First-principles data

TaPt2SSe5 (space group #156), Ta_i× center, 36-atom cell | rev-vdW-DF2 | near-Fermi-level density of states (DOS, window half-width ≈ 0.4 eV) 0.383 states/eV per atom
MgZr3Ni8 (space group #8), V_Ni× center (site 4 of 4), 36-atom cell | DFT-PBEsol (remark: doubtful: it relaxed to a cell whose proportions differ from the given one's by over 8%) | near-Fermi-level density of states (DOS, window half-width ≈ 0.4 eV) 0.820 states/eV per atom
Pt2Sn3 (space group #194) | AM05 | near-Fermi-level density of states (DOS, window half-width ≈ 0.4 eV) 0.339 states/eV per atom
Zr2Al2Si2C5 (space group #166) | DFT-PBEsol | near-Fermi-level density of states (DOS, window half-width ≈ 0.4 eV) 0.141 states/eV per atom | modulus of rigidity (Hill average) 132.0 GPa | E_Hill 324.4 GPa | C11 391.6 GPa | C12 152.6 GPa | C13 107.8 GPa
ZrTi6Sn4 (space group #166), Sn_i× center, 33-atom cell | SG4 | near-Fermi-level density of states (DOS, window half-width ≈ 0.4 eV) 0.954 states/eV per atom
Hf2Ta3V2C7 (space group #160), P_C center (site 3 of 7), 14.3% P | hybrid DFT (HSE06) | near-Fermi-level density of states (DOS, window half-width ≈ 0.4 eV) 0.324 states/eV per atom
Mg2ZrNi9 (space group R-3m) | DFT-PBEsol | near-Fermi-level density of states (DOS, window half-width ≈ 0.4 eV) 1.020 states/eV per atom
Zr3HfTi2Ge2P (space group #38) | optB86b-vdW | near-Fermi-level density of states (DOS, window half-width ≈ 0.4 eV) 0.492 states/eV per atom
Ta4V3C7 (space group R-3m) | DFT-PBEsol | near-Fermi-level density of states (DOS, window half-width ≈ 0.4 eV) 0.437 states/eV per atom
ScAl2Si2 (space group P-3m1), Mn substituting for Sc, 11.1% Mn | hybrid DFT (HSE06) | near-Fermi-level density of states (DOS, window half-width ≈ 0.4 eV) 0.243 states/eV per atom | spin polarization ratio near the Fermi energy -0.86 % | net spin magnetisation per cell 4.607 μB | maximum local spin moment 4.479 μB
In2SbSe (space group #12) | DFT (LDA) | near-Fermi-level density of states (DOS, window half-width ≈ 0.4 eV) 0.321 states/eV per atom
ScHfSb (space group P4/nmm), neutral Sc interstitial, 24-atom cell | AM05 | near-Fermi-level density of states (DOS, window half-width ≈ 0.4 eV) 0.842 states/eV per atom
Ir3Sn7 (space group #229), Pt_Ir center, 1 in 12 | DFT-PBEsol | near-Fermi-level density of states (DOS, window half-width ≈ 0.4 eV) 0.348 states/eV per atom
Ba2Cu4Zn5 (space group #12), Pt_Cu center (next to 2 Cu and 4 Zn), 12.5% Pt | r²SCAN+SOC | near-Fermi-level density of states (DOS, window half-width ≈ 0.4 eV) 0.436 states/eV per atom
Ti4CrCN4 (space group #12), V_Ti× center (next to 2 C and 4 N), 30-atom cell | r²SCAN+rVV10 (remark: not the ground state; doubtful: the average over energy may be far from the value at the Fermi level itself, and can even change the other way) | near-Fermi-level density of states (DOS, window half-width ≈ 0.4 eV) 0.280 states/eV per atom
Rh14CuAl (space group #123), Al_Rh× center (site 4 of 5), 32-atom cell | DFT (r2SCAN) | near-Fermi-level density of states (DOS, window half-width ≈ 0.4 eV) 1.165 states/eV per atom